First-principles data

According to DFT-r2SCAN, TaNiPt<sub>2</sub> in I4/mmm, tetragonal has a formation energy of -0.69 eV/atom.

According to r2SCAN+rVV10, CsCaBi in Cmcm, orthorhombic has a formation energy of -0.88 eV/atom.